Crystal; Symmetry; Case; Theory; Remark; Result
otherwise uncovered (11-20) surface of GaN; -; "reaction H2O(g) + C2H5* → OH* + C2H6(g) (exchange with a surface group; the molecule's H atom bonds to the surface group's C atom, and the rest of the molecule stays on the surface) at a surface Ga atom, neighbouring N capped by H, 1.14 nm² simulation cell"; r2SCAN+rVV10; -; "Bader partial charge of the reacting carbon atom at the transition state -0.62 e; Bader partial charge of the reacting oxygen atom at the transition state -1.21 e; Bader partial charge of the reacting hydrogen atom at the transition state 0.43 e"
AlN; -; carbon substituting for nitrogen next to hydrogen at an interstitial site, charge +1, Cs symmetry, local vibrational mode: the 2nd highest of 2, a bend or wag of H across its bond to C; RPBE at r2SCAN's lattice; may lie within the host's longitudinal optical band; vibrational frequency in the harmonic approximation 892 cm-1
α-phase Al2O3(0001) surface after hydroxylation, with an areal density of bridging OH of 15.3 nm⁻²; -; reaction O-H* + VOCl3 → O-VOCl2* + HCl (first ligand exchange), lateral cell area of 1.37 nm²; RPBE//r2SCAN+rVV10; "r2SCAN+rVV10 missed its lab check on barriers; a higher saddle may lie on the way; the saddle covers only a later part of the step; the saddle covers only part of the step"; reverse barrier height with respect to the products in their adsorbed state 0.38 eV
HfZrO4; Pc; magnesium substituting for hafnium next to tungsten substituting for hafnium, atomically ordered alloy, global-minimum geometry for each charge state q; DD-r2SCAN; "the supercell may bias an open shell's anisotropy; not checked against measurements"; "linear strain dependence of the formation energy under in-plane biaxial tension on (001), defect charge -1, Fermi level pinned at the valence band edge 65 meV/%; formation energy strain slope, uniaxial tension ∥ [100], q = -1, E_F − E_VBM = 0 34 meV/%"
β-Si3N4(0001) with 6.0 NH2 and 6.0 NH per nm²; -; "band of the antisymmetric N-H stretch of weakly hydrogen-bonded NH2 bonded to Si (the higher in wavenumber of 2 such; one mode per cell) at the reacting site after the step N-H* + HfI4 → N-HfI3* + HI, 1.5 nm² cell"; DFT-PBEsol; the product may have lower forms; average length of the stretching bonds 1.020 angstrom
reaction Co(tmeda)Cl2(g) + 3 Al(CH3)3(g) → CoAl(s) + 2 AlCl(g) + 13/2 C2H4(g) + 2 HCN(g) + 15/2 H2(g); -; tmeda: tetramethylethylenediamine; ωB97M-V with measured sublimation enthalpies and rev-vdW-DF2's formation energy of the solid; this method missed its lab check; 298 K reaction enthalpy 9.92 eV
monoclinic HfO2; -; tantalum substituting for hafnium next to yttrium substituting for hafnium, charge +1, spin 1/2, about C1 symmetry, nucleus: Ta with 7 O at 1.90 to 2.20 Å, part of the defect, 3.71 Å from the atom with the most spin; DFT-HSE06; -; "spin density integrated over the atom's Voronoi cell -0.001 electrons; atomic s spin population ρ_s (PAW sphere) -0.001 electrons; N_d↑ − N_d↓ in the atom's PAW sphere -0.001 electrons"
Ru; Fm-3m; stretched along [221], otherwise unconstrained; DFT-r2SCAN; -; "transverse strain perpendicular to the loading direction and to [1-10] at 1% tensile strain -0.4 %; transverse strain perpendicular to the loading direction and to [1-10] at 2.5% tensile strain -0.9 %"